| crystal | space group | case | functional | remark | result |
|---|---|---|---|---|---|
| cubic diamond (C) | - | S-C pair (S_C–C_i), charge +2, atom: S with 5 C at 1.67 to 1.76 Å, part of the defect | HSE06 ΔSCF on r²SCAN geometries | such values missed their lab check, which had only other elements; one k-point can split like atoms by about 0.3 eV | S 2p core-level binding energy shift relative to substitutional S on the C site in charge state +2 -0.98 eV |
| tungstenite (WS2) | P6_3/mmc, no. 194 | Mo-H pair (Mo_W–H_i), 2H polytype, at the measured lattice, charge -1, atom: S with 1 H at 1.45 Å, 2 W at 2.42 to 2.43 Å and 1 Mo at 2.73 Å, 1.4 Å from the defect | PBEsol ΔSCF on r²SCAN geometries | such values missed their lab check, which had only other elements | S 2p core-level shift relative to the perfect crystal -0.18 eV |